Computed values

At the PET-OMat-S (machine-learned potential) level, FePb2TaO6 (Fm-3m) (-3% uniaxial strain along [001]) (remark: not the ground state) shows an energy relative to the unstrained cell of 6.918 meV/atom and a uniaxial stress, positive in tension of -6.408 GPa.

According to DFT-PBE, In3GaP4 (P-4m2) (+1.6% biaxial strain in the (001) plane, other dimensions held) has an energy relative to the unstrained cell of 5.246 meV/atom and a mean in-plane stress, positive in tension of 2.087 GPa.

According to GFN1-xTB (tight binding), In2Al3P5 (Imm2) (-1% biaxial strain in the (100) plane) has an energy relative to the unstrained cell of 1.933 meV/atom and a mean in-plane stress, positive in tension of -1.337 GPa.

At the SevenNet-0 (machine-learned potential) level, LaCuS2 (P2_1/c) (+2% uniaxial strain along [010], other dimensions held) shows an energy relative to the unstrained cell of 2.537 meV/atom and a uniaxial stress, positive in tension of 1.792 GPa.

At the DFT-PBE level, Ga4AlAs3Sb2 (Cm) (+1.6% biaxial strain in the (001) plane, other dimensions held) shows an energy relative to the unstrained cell of 4.890 meV/atom and a mean in-plane stress, positive in tension of 1.932 GPa.

According to GFN1-xTB (tight binding), HfTi3O8 (Cm) (-1.5% biaxial strain in the (100) plane) has an energy relative to the unstrained cell of 2.768 meV/atom and a mean in-plane stress, positive in tension of -2.651 GPa.

According to DFT-PBEsol, Sc3InN4 (I4/mmm) (+2% biaxial strain in the (001) plane) has an energy relative to the unstrained cell of 10.62 meV/atom and a mean in-plane stress, positive in tension of 7.104 GPa.

According to PBE+D3(BJ), In2SeS (R3m) (+0.75% biaxial strain in the (0001) plane) has an energy relative to the unstrained cell of 0.715 meV/atom and a mean in-plane stress, positive in tension of 0.576 GPa.

According to DFT-PBE, Li6SiWTe8 (P-42m) (-1.6% biaxial strain in the (001) plane) has an energy relative to the unstrained cell of 1.053 meV/atom and a mean in-plane stress, positive in tension of -0.295 GPa.

According to DFT-PBE, Cu3VO4 (I-42m) (+1% uniaxial strain along [100]) has an energy relative to the unstrained cell of 0.061 meV/atom and a uniaxial stress, positive in tension of 0.186 GPa.

At the DFT-r2SCAN level, BaSrHfZrO6 (F-43m) (+1% biaxial strain in the (001) plane) shows an energy relative to the unstrained cell of 3.130 meV/atom and a mean in-plane stress, positive in tension of 3.689 GPa.

At the GFN1-xTB (tight binding) level, GaAlAs2 (P3m1) (+2% biaxial strain in the (0001) plane, other dimensions held) shows an energy relative to the unstrained cell of 8.054 meV/atom and a mean in-plane stress, positive in tension of 2.609 GPa.